DFT results

Calculations on tetragonal Ni15CuSb4 [P4/mmm] with DFT-r2SCAN yield a crystal density of 9.74 g cm⁻³, an energy relative to competing phases of 35 meV/atom, a cohesive energy (E_coh) of 4.26 eV per atom and a total DOS at the Fermi energy of 0.52 per eV per atom.
Calculations on monoclinic ordered Sn0.25Ge0.75Se2O6 [P21/c] with r2SCAN+rVV10 yield a crystal density of 4.64 g cm⁻³, an energy relative to competing phases of 1 meV/atom and a cohesive energy (E_coh) of 4.11 eV per atom.
With DFT-r2SCAN, we obtain for Ba7Nb6O21 [R-3m] a crystal density of 6.37 g cm⁻³, an energy relative to competing phases of -2 meV/atom, a cohesive energy (E_coh) of 6.49 eV per atom and a total DOS at the Fermi energy of 0.12 per eV per atom.
With r2SCAN+rVV10, we obtain for tetragonal Cd3GaS4Cl [I-4] a crystal density of 4.27 g cm⁻³, an energy relative to competing phases of 44 meV/atom and a cohesive energy (E_coh) of 3.15 eV per atom.
With DFT-HSE06, we obtain for monoclinic TbTa3O9 [C2/m] a crystal density of 7.85 g cm⁻³ and an energy relative to competing phases of 47 meV/atom.
Calculations on monoclinic Y5NbWO12 [C2] with DFT-r2SCAN yield a crystal density of 5.99 g cm⁻³, an energy relative to competing phases of 22 meV/atom and a cohesive energy (E_coh) of 7.13 eV per atom.
Calculations on monoclinic thorium dinitride [C2/m] with DFT-r2SCAN yield a crystal density of 9.23 g cm⁻³, an energy relative to competing phases of 42 meV/atom and a cohesive energy (E_coh) of 6.57 eV per atom.
With r2SCAN+rVV10, we obtain for trigonal Ba7AgGa5Se15 [P31c] a crystal density of 5.32 g cm⁻³, an energy relative to competing phases of 0 meV/atom and a cohesive energy (E_coh) of 4.24 eV per atom.
Calculations on cubic LaAcCoAlO6 [F-43m] with DFT-r2SCAN yield a crystal density of 8.14 g cm⁻³, an energy relative to competing phases of 8 meV/atom and a cohesive energy (E_coh) of 6.35 eV per atom.
With DFT-r2SCAN, we obtain for LaSbS3 [Pnma] a crystal density of 4.73 g cm⁻³, an energy relative to competing phases of 29 meV/atom and a cohesive energy (E_coh) of 4.44 eV per atom.
With r2SCAN+rVV10, we obtain for hexagonal gallium oxyhydroxide [P63mc] a crystal density of 4.85 g cm⁻³, an energy relative to competing phases of 79 meV/atom and a cohesive energy (E_coh) of 4.44 eV per atom. In the lab, GaO(OH) (orthorhombic, Pnma) shows a density of 5.2 g/cm³.
Calculations on monoclinic Bi2CoIrSe2 [P21] with r2SCAN+rVV10 yield a crystal density of 11.43 g cm⁻³, an energy relative to competing phases of 49 meV/atom and a cohesive energy (E_coh) of 4.09 eV per atom.
With r2SCAN+U, we obtain for alpha-cobalt(II) pyrophosphate a crystal density of 3.98 g cm⁻³ and an energy relative to competing phases of -14 meV/atom.
Calculations on monoclinic ordered Na0.5Li1.5RhO3 [C2/m] with DFT-r2SCAN yield a crystal density of 5.03 g cm⁻³, an energy relative to competing phases of 15 meV/atom, a cohesive energy (E_coh) of 4.34 eV per atom and a total DOS at the Fermi energy of 0.30 per eV per atom.
Calculations on tetragonal Cs8PdI6 [I4/mmm] with r2SCAN+rVV10 yield a crystal density of 4.44 g cm⁻³, an energy relative to competing phases of 40 meV/atom and a cohesive energy (E_coh) of 2.70 eV per atom.
Calculations on orthorhombic Zr2Si3 [Pmmn] with DFT-PBEsol yield a crystal density of 5.28 g cm⁻³, an energy relative to competing phases of 23 meV/atom and a total DOS at the Fermi energy of 0.24 per eV per atom.
With DFT-r2SCAN, we obtain for Cu5Sn2S7 [C2] a crystal density of 4.74 g cm⁻³, an energy relative to competing phases of 2 meV/atom, a cohesive energy (E_coh) of 3.77 eV per atom and a total DOS at the Fermi energy of 0.37 per eV per atom.
With r2SCAN+rVV10, we obtain for monoclinic ordered Ga0.5Al1.5Te3 [Pm] a crystal density of 4.60 g cm⁻³, an energy relative to competing phases of 36 meV/atom and a cohesive energy (E_coh) of 3.38 eV per atom.
With DFT-r2SCAN, we obtain for orthorhombic LaAlN2 [Pna21] a crystal density of 5.35 g cm⁻³, an energy relative to competing phases of 125 meV/atom and a cohesive energy (E_coh) of 5.75 eV per atom.
Calculations on EuSc22HfTe12Se24 [Pmm2] with r2SCAN+rVV10 yield a crystal density of 4.89 g cm⁻³, an energy relative to competing phases of 49 meV/atom and a cohesive energy (E_coh) of 5.02 eV per atom.
With r2SCAN+rVV10, we obtain for Ca5N3 [C2/m] a crystal density of 2.40 g cm⁻³, an energy relative to competing phases of 56 meV/atom, a cohesive energy (E_coh) of 4.10 eV per atom and a total DOS at the Fermi energy of 0.17 per eV per atom.
With r2SCAN+rVV10, we obtain for Ag2HgGeTe4 [I-4] a crystal density of 6.55 g cm⁻³, an energy relative to competing phases of 7 meV/atom and a cohesive energy (E_coh) of 2.73 eV per atom.
With DFT-r2SCAN, we obtain for rhombohedral actinium oxyfluoride [R-3m] a crystal density of 8.17 g cm⁻³, an energy relative to competing phases of -59 meV/atom and a cohesive energy (E_coh) of 6.55 eV per atom. Experimentally, AcOF (CaF2 type, Fm-3m) has a density of 8.28 g/cm³ (X-ray density from lattice constants, X-ray diffraction).
With DFT-r2SCAN, we obtain for tetragonal Ba2Ac5As3S4 [I4/mmm] a crystal density of 6.58 g cm⁻³, a cohesive energy (E_coh) of 5.13 eV per atom and a total DOS at the Fermi energy of 0.265 per eV per atom.
Calculations on orthorhombic Rh4GeB [Pnma] with DFT-r2SCAN yield a crystal density of 10.85 g cm⁻³, an energy relative to competing phases of 79 meV/atom, a cohesive energy (E_coh) of 5.62 eV per atom and a total DOS at the Fermi energy of 0.90 per eV per atom.
With r2SCAN+U, we obtain for trigonal KCuCr2O4 [P-3m1] a crystal density of 4.88 g cm⁻³ and an energy relative to competing phases of 19 meV/atom.
With r2SCAN+rVV10, we obtain for tetragonal RbAlTe2 [I4/mcm] a crystal density of 4.53 g cm⁻³, an energy relative to competing phases of -86 meV/atom and a cohesive energy (E_coh) of 3.36 eV per atom.
Calculations on Na4Ga3Ge3O12(OH) [Cc] with DFT-r2SCAN yield a crystal density of 3.36 g cm⁻³, an energy relative to competing phases of 12 meV/atom and a cohesive energy (E_coh) of 4.58 eV per atom.
Calculations on tetragonal ordered GaSb0.5P0.5 [I-42d] with DFT-r2SCAN yield a crystal density of 5.03 g cm⁻³, an energy relative to competing phases of 37 meV/atom and a cohesive energy (E_coh) of 3.24 eV per atom.
Calculations on monoclinic K16CoMo7O30(O2) [Pm] with r2SCAN+U yield a crystal density of 3.05 g cm⁻³.
With DFT-r2SCAN, we obtain for rhombohedral HgIn3Ge3SbO14 [R-3m] a crystal density of 7.57 g cm⁻³, an energy relative to competing phases of 34 meV/atom and a cohesive energy (E_coh) of 4.44 eV per atom.
With DFT-r2SCAN, we obtain for Cu28Be3Ge5 [Cm] a crystal density of 8.56 g cm⁻³, an energy relative to competing phases of 41 meV/atom, a cohesive energy (E_coh) of 3.86 eV per atom and a total DOS at the Fermi energy of 0.29 per eV per atom.